Computed values

Crystal, Functional, Remark, "Spread (σ) between samples of the long-range migration energy barrier from the most stable site, charge +1 [eV]"
interstitial H in amorphous InGaZnO4 of low density (5.24 g/cm³), HSE06 hybrid DFT, "a learned potential made the glass; the activation energy is too high, to judge by measurements", 0.15